DFT results

Within PBEsol, for the best-conducting or the mean polarisation, SrHgTl2 (#123) (wavelength: 532, thickness: 10) is found to have a lowest plasmon energy for the electric field along the most conductive direction or averaged over directions of 9.54 eV.
Within r²SCAN+rVV10, LiGaSi2N4 (#82) is found to have an E_form of -1.19 eV atom⁻¹.
Within r2SCAN, Sr3YCu3O8 (#107) is found to have a crystallographic density Dx of 5.72 g/cm3, an energy relative to competing phases of 58 meV per atom, an E_coh of 5.10 eV atom⁻¹ and a total density of states (TDOS) at EF of 0.19 per eV per atom.
Within r²SCAN+rVV10, ScTeCl (C2/m) (remark: or more) is found to have a hole effective mass in the heaviest direction of 50 m₀.
Within r²SCAN with spin-orbit coupling, NaCu3Se2 (#12) (temperature: 300, doping: 18) is found to have a mc* (electrons, n = 10¹⁸ cm⁻³, T = 300 K) of 0.19 m₀, an n-type PF_max (300 K, τ = 10 fs) of 1.7 μW/(cm K²), a maximum n-type power factor along the best axis at 300 K (τ = 10 fs) of 2.8 μW/(cm K²), a mc* (holes, p = 10¹⁸ cm⁻³, T = 300 K) of 0.67 m₀, a power factor S²σ at optimal hole doping at 300 K for a relaxation time of 10 fs of 13.4 μW/(cm K²) and a doping-optimized p-type power factor along the most favorable axis at 300 K for a 10 fs scattering time of 31.7 μW/(cm K²).
CaC6 (P6/mmm) was studied in isotropic Eliashberg theory in r²SCAN, where its isotropic Eliashberg Tc (r2SCAN) equals 17.9 K. Experiment gives CaC6 (R-3m) a superconducting temperature of 11.5 K (highest reported value).
KCd2SbSe4 (C2) was studied in r²SCAN+rVV10, where its crystallographic density Dx equals 5.24 g/cm3 and its E_coh equals 2.81 eV atom⁻¹.
Rb2MgGeCl6 (#4) was studied in r²SCAN+rVV10, where its crystallographic density Dx equals 3.01 g/cm3 and its E_coh equals 3.44 eV atom⁻¹.